With r2SCAN+rVV10, we obtain for PrCs₂F₅ in Pnma a crystallographic density Dx of 4.98 g/cm³ and a ΔE vs. competing phases of 9 meV atom⁻¹.

Calculations on MoLuO₄ in P2/c with r2SCAN+rVV10 yield a crystallographic density Dx of 8.03 g/cm³, a ΔE vs. competing phases of 11 meV atom⁻¹ and an E_coh per atom of 6.61 eV atom⁻¹.